[DFT-r2SCAN] Ca3Sr3Zn4 in Amm2: occupation n_3d per Zn atom = 10, occupied Zn 3d band centre relative to EF = -7.33 eV